Simulation summary

r²SCAN gives the (0001) surface of Hf2AlN MAX phase [P63/mmc] a r2SCAN-calculated energy of nondissociative adsorption of H₂O of -0.80 eV. r²SCAN predicts that the (001) Sc₂Rh₃Bi₂ surface [I4/mmm] has a r2SCAN-calculated energy of nondissociative adsorption of H₂O of -0.11 eV.